Computed values

Formula  Space group  Case  Method  Remark  Result
praseodymium oxysulphide (Pr₂O₂S)  P3̄m1  free carriers (electrons)  DFT-HSE06  -  highest power factor over relaxation time (300 K) 6.5 ×10¹⁰ W/(m K² s); highest power factor over relaxation time (600 K) 17 ×10¹⁰ W/(m K² s); highest power factor over relaxation time (900 K) 32 ×10¹⁰ W/(m K² s)
orthorhombic silicon(IV) selenide  -  p-type conduction  HSE06+SOC  -  highest power factor over relaxation time (300 K) 11 ×10¹⁰ W/(m K² s); highest power factor over relaxation time (600 K) 23 ×10¹⁰ W/(m K² s); highest power factor over relaxation time (900 K) 32 ×10¹⁰ W/(m K² s)
C40 chromium disilicide  P6₂22  p-type conduction  r2SCAN+SOC  The undoped crystal's own electrons and holes change the coefficient by 10 μV/K or more up to 10¹⁹ per cm³ at 600 K and up to 10²⁰ at 900 K, and the second set's often at heavier doping and lower temperature too. Those values hang on the gap, and on giving electrons and holes the same relaxation time. HSE06 gives these bands a gap of 1.37 eV  highest power factor over relaxation time (with a coefficient of at least 100 microvolt per K, 300 K) 14 ×10¹⁰ W/(m K² s)
SbAsTe₃  C2/m  free carriers (electrons)  r2SCAN+SOC  The undoped crystal's own electrons and holes change the coefficient by 10 μV/K or more up to 10¹⁸ per cm³ at 300 K, up to 10¹⁹ at 600 K and up to 10²⁰ at 900 K, and the second set's often at heavier doping and lower temperature too. Those values hang on the gap, and on giving electrons and holes the same relaxation time. r2SCAN usually makes a gap too narrow. HSE06 gives these bands a gap of 0.35 eV  highest power factor over relaxation time (with a coefficient of at least 100 microvolt per K, 300 K) 9.3 ×10¹⁰ W/(m K² s)
LiCa₄B₃N₆  Im3̄m  p-type conduction  r2SCAN+SOC  -  highest power factor over relaxation time (300 K) 11 ×10¹⁰ W/(m K² s); highest power factor over relaxation time (600 K) 30 ×10¹⁰ W/(m K² s); highest power factor over relaxation time (900 K) 50 ×10¹⁰ W/(m K² s)
Ba₂PtHfO₆  Fm3̄m  free carriers (electrons)  r2SCAN+SOC  -  highest power factor over relaxation time (300 K) 38 ×10¹⁰ W/(m K² s); highest power factor over relaxation time (600 K) 84 ×10¹⁰ W/(m K² s); highest power factor over relaxation time (900 K) 120 ×10¹⁰ W/(m K² s)
rosiaite (lead metaantimonate)  -  p-type conduction  HSE06+SOC  -  highest power factor over relaxation time (300 K) 6.9 ×10¹⁰ W/(m K² s); highest power factor over relaxation time (600 K) 24 ×10¹⁰ W/(m K² s); highest power factor over relaxation time (900 K) 47 ×10¹⁰ W/(m K² s)
SnW₂O₈  P2/c  free carriers (electrons)  HSE06+SOC  -  highest power factor over relaxation time (300 K) 4.4 ×10¹⁰ W/(m K² s); highest power factor over relaxation time (600 K) 12 ×10¹⁰ W/(m K² s); highest power factor over relaxation time (900 K) 19 ×10¹⁰ W/(m K² s)